DFT results

With r2SCAN, we obtain for UAsN (P4/nmm) (remark: the crystal is unstable) an energy given off in reacting with ice of 1.28 eV per molecule.